Simulation summary

- Sr2OI2 (Ibam, no. 72): HSEsol+SOC calculated smallest direct gap 4.040 eV
- AlMo (Fd-3m, no. 227): vdW-DF3-opt1 (remark: without LO-TO splitting) ω_max(Γ) 352 cm^-1
- gamma-magnesium orthogermanate, +3% uniaxial strain along [001], other dimensions held: PET-OMAD-S (machine-learned potential) ΔE vs. the undeformed cell 7.469 meV/atom, σ (uniaxial, tension positive) 7.516 GPa
- InCu2Rh (P4/mmm, no. 123), -1.2% uniaxial strain along [001]: HSE06 electronic DOS in a window of about ±0.2 eV centered on the Fermi energy 0.190 states/eV per atom, mean magnitude of the group velocity on the Fermi surface 7.862 10⁵ m/s, ΔE vs. the undeformed cell 0.830 meV/atom, σ (uniaxial, tension positive) -1.444 GPa
- Cs4Sr4AsPBi2 (I4mm): r2SCAN+SOC calculated smallest direct gap 1.000 eV
- Ta2WIr (Fm-3m): r²SCAN electron-phonon resistivity at 300 K 29.9 micro-ohm cm
- iron(II) sulfide (P6_3/mmc, no. 194): HSEsol (remark: without LO-TO splitting) ω_max(Γ) 392 cm^-1
- CoAsO4 (C2/m, no. 12): r2SCAN+D3(BJ) me* 1.12 m0